DFT results

According to r²SCAN ΔSCF on r²SCAN+rVV10 geometries, a Si atom (in C9H24NO3Si, which has no bond to the surface; bonded to 3 O and C) of reacted (3-aminopropyl)triethoxysilane (turned into C9H24NO3Si (with H from the slab, with no bond to the surface)) on Ru(0001), with a full layer of H in fcc hollows (coverage 0.63 per nm²) (remark: not checked against measurements; other products may be lower) has an initial-state part of the Si 2p3/2 shift (relative to Si bonded to 3 O and C in gaseous APTES, after adding the adsorbate-free surface's work function) of 1.91 eV.